Simulation summary

compound & symmetry & functional & interband ε2 averaged over 800–2500 nm \\
\hline
MoFe2Ni & P4/mmm & DFT (r2SCAN) & 43 \\
Nb6PtC4 & Cmcm & DFT (r2SCAN) & 47 \\